Simulation summary

* Ga-Y co-doped wurtzite AlN with 16.7% Ga and 16.7% Y on the cation sites, stress-free, one Al32Ga8Y8N48 SQS, most favourable unconstrained ferroelectric reversal path identified in a cell of 48 f.u.: HSE06 on r2SCAN+rVV10 geometries computed VBM–CBM gap (at the transition state) 3.76 eV
* an In dangling bond (backed by two P and one O) near the interface of Al2O3 on In-terminated InP(001), 0.4 Å into the InP from interface 2, the lower cation-terminated (001) face of InP against Al2O3, total charge +1, reaction: In-H + H in a bond of the channel → bare In + H2: HISS + transition-state theory with a kT/h prefactor (remark: one path at one site in one model; the atom ends bonded to another, not bare; the bonds that change differ from those named; not checked against measurements) common logarithm of the zero-point-corrected back-reaction rate in s⁻¹ at 125 °C -6.4, common logarithm of the zero-point-corrected back-reaction rate in s⁻¹ at 400 °C 1.7
* MoO(OH)Br2_ads → MoO2Br2_ads + H_ads on silicon-terminated Mo5Si3(110): optB88-vdW//rev-vdW-DF2 (remark: the same calculation in rev-vdW-DF2 missed its lab check; the barrier may be too low, as DFT didn't follow the whole path) forward activation barrier from the adsorbed reactant 1.36 eV
* m-zirconium(IV) oxide, Ca–Ta defect pair (Ca_Zr–Ta_Zr), charge -2, spin 1/2, about C1 symmetry, nucleus: Zr with 7 O at 1.98 to 2.34 Å, 3.9 Å from the atom with the most spin: HSE06 (remark: hardly checked against measurements for such a metal; the isotropic part lacks core polarization) Zr-91 spin-dipolar hyperfine constant A_dip (A∥ = A_iso + 2A_dip) 1.20 MHz